When a two-dimensional (2D) nanosheet of monoclinic HfVS4 (C2/m) (2L) is calculated with PBE+D3(BJ), the cleaving energy is 0.50 J m⁻².
We ran rev-vdW-DF2 on a sheet of BN (P-6m2) (1 layer) and found that its cleaving energy is 0.35 J m⁻².
When a sheet of Mo2S3Se (P21/m) (1 layer) is calculated with MACE-MPA-0+D3(BJ) (machine-learned potential), the cleaving energy is 0.55 J m⁻².
We ran PET-OMat-S+D3(BJ) (machine-learned potential) on a sheet of Y2Se3 (R-3m) (3 layers) and found that its cleaving energy is 0.33 J m⁻².
When a two-dimensional (2D) nanosheet of monoclinic BiSb5Se3Te6 (Cm) (1-layer-thick film) is calculated with rVV10, the cleaving energy is 0.41 J m⁻².
When a sheet of Bi2Sb2S3Te2Se (Cm) (2 layers) is calculated with PBE+D3(BJ), the cleaving energy is 0.48 J m⁻².
We ran PBE+D3(BJ) on a sheet of CdCl2 (R-3m) (3 layers) and found that its cleaving energy is 0.20 J m⁻².
We ran PET-MAD-S 1.6 (machine-learned potential) on a sheet of TlGaTeS (R3m) (2 layers) (remark: doubtful: it includes the strain energy of another functional's geometry) and found that its cleaving energy is 0.10 J m⁻².
We ran MACE-MPA-0+D3(BJ) (machine-learned potential) on a two-dimensional (2D) nanosheet of monoclinic TaVO5 (P2_1/m) (1-layer-thick film) and found that its cleaving energy is 0.36 J m⁻².
When a sheet of TaS2 (R-3m) (1 layer) is calculated with DFT (LDA), the cleaving energy is 0.35 J m⁻².
When a two-dimensional (2D) nanosheet of paraguanajuatite (bismuth selenide) (1-layer-thick film) is calculated with rev-vdW-DF2, the cleaving energy is 0.31 J m⁻².
We ran rev-vdW-DF2 on a sheet of rhombohedral graphite (C) (R-3m) (1 layer) and found that its cleaving energy is 0.38 J m⁻².
We ran rev-vdW-DF2 on a two-dimensional (2D) nanosheet of orthorhombic Sn2AsBr (Pmn2_1) (1-layer-thick film) and found that its cleaving energy is 0.30 J m⁻².
When a two-dimensional (2D) nanosheet of orthorhombic In2NCl (Pmn2_1) (2L) is calculated with SevenNet-l3i5+D3(BJ) (machine-learned potential), the cleaving energy is 0.40 J m⁻².
When a sheet of SnGeSe2 (Pmc21) (2 layers) is calculated with rev-vdW-DF2 (remark: doubtful), the cleaving energy is 0.52 J m⁻².
When a two-dimensional (2D) nanosheet of hexagonal NbSSe (P6_3mc) (2L) is calculated with PBE+D3(BJ), the cleaving energy is 0.57 J m⁻².
We ran SevenNet-l3i5+D3(BJ) (machine-learned potential) on a two-dimensional (2D) nanosheet of monoclinic WMoS4 (C2/m) (1-layer-thick film) and found that its cleaving energy is 0.53 J m⁻².
When a sheet of CuInTe2 (P-4m2) (3 layers) is calculated with PBE+D3(BJ), the cleaving energy is 0.49 J m⁻².
When a two-dimensional (2D) nanosheet of 3R-molybdenum disulfide (4L) is calculated with PET-OMAD-S+D3(BJ) (machine-learned potential), the cleaving energy is 0.93 J m⁻².
When a two-dimensional (2D) nanosheet of monoclinic SnPtS4 (P2/m) (2L) is calculated with MACE-MPA-0+D3(BJ) (machine-learned potential), the cleaving energy is 0.49 J m⁻².
We ran PBE+D3(BJ) on a two-dimensional (2D) nanosheet of monoclinic HfZrS4 (C2/m) (2L) and found that its cleaving energy is 0.42 J m⁻².
We ran MACE-MPA-0+D3(BJ) (machine-learned potential) on a two-dimensional (2D) nanosheet of monoclinic Bi4AsTe4Cl (C2/m) (2L) and found that its cleaving energy is 0.43 J m⁻².
When a sheet of SnPtS2Se2 (Pm) (3 layers) is calculated with MACE-MPA-0+D3(BJ) (machine-learned potential), the cleaving energy is 0.51 J m⁻².
When a two-dimensional (2D) nanosheet of monoclinic WSSe (Cm) (2L) is calculated with PBE+D3(BJ), the cleaving energy is 0.57 J m⁻².
We ran PBE+D3(BJ) on a two-dimensional (2D) nanosheet of trigonal Ti3SnS8 (P-3m1) (2L) and found that its cleaving energy is 0.47 J m⁻².
When a sheet of ZrTiSe4 (P2/m) (1 layer) is calculated with PBE+D3(BJ), the cleaving energy is 0.51 J m⁻².
We ran r2SCAN+rVV10 on a two-dimensional (2D) nanosheet of hexagonal molybdenum ditelluride (1-layer-thick film) and found that its cleaving energy is 0.36 J m⁻².
We ran MACE-MPA-0+D3(BJ) (machine-learned potential) on a two-dimensional (2D) nanosheet of monoclinic H4CdZnO4 (P2/m) (1-layer-thick film) and found that its cleaving energy is 0.42 J m⁻².
When a two-dimensional (2D) nanosheet of orthorhombic Cu2WS2Se2 (Fmm2) (1-layer-thick film) is calculated with MACE-MPA-0+D3(BJ) (machine-learned potential), the cleaving energy is 0.49 J m⁻².
When a two-dimensional (2D) nanosheet of trigonal SnSSe (P3m1) (4L) is calculated with PBE+D3(BJ), the cleaving energy is 0.33 J m⁻².
When a two-dimensional (2D) nanosheet of monoclinic ZrSnSSe3 (Cm) (2L) is calculated with PBE+D3(BJ), the cleaving energy is 0.38 J m⁻².
We ran PET-OMat-S+D3(BJ) (machine-learned potential) on a sheet of GeS2 (P42/nmc) (4 layers) and found that its cleaving energy is 0.34 J m⁻².